NaLaO2 in Fd-3m by PBEsol -> share of the other modes' expansion at 300 K that stiffening modes cancel, by PBEsol 2 %